ordered Sn0.5Si0.125Ge0.375 in P3m1, No. 156 ((0001) biaxial strain, ε = -1.5%) was studied in GGA-PBEsol, where its strain energy per atom equals 5.185 meV atom⁻¹ and its average in-plane stress (σ_xx + σ_yy)/2 (tensile > 0) equals -1.921 GPa.
Within PET-MAD-S 1.6 (machine-learned potential), a sheet of Sb2S3 (+2.4% uniaxial strain along a shortest lattice vector) is found to have a strain energy per atom of 2.406 meV atom⁻¹ and an in-plane uniaxial stress (+ tensile, − compressive) of 1.224 N/m.
Within GGA-PBE, Bi2VAsO8 in I-4 (+1.6% biaxial strain in the (110) plane, other dimensions held) is found to have a strain energy per atom of 5.192 meV atom⁻¹ and an average in-plane stress (σ_xx + σ_yy)/2 (tensile > 0) of 4.022 GPa.
LaF3 in Pnma (+1% uniaxial strain along [100], other dimensions held) was studied in GGA-PBE, where its strain energy per atom equals 0.718 meV atom⁻¹ and its uniaxial stress (+ tensile, − compressive) equals 1.554 GPa.